DFT results

An inhibitor layer of CF3COOH (bound by CF3COOH + OH* → C2O2F3* + H2O) on model SiOCH: methylated a-SiO₂, 2.8 Si-CH₃ nm⁻², 1.4 OH nm⁻² (1.45 nm² cell) was studied in optB88-vdW//r2SCAN+rVV10 (remark: r2SCAN+rVV10 missed its lab check on layers' densities and losses; another form might fill its gaps; one patch of a glass that a learned potential made; the slab may have a lower form; this layer may not form), where its saturation density of molecules, until sites are exhausted or further molecules bind over 0.5 eV more weakly than the first equals 0.7 molecules per nm².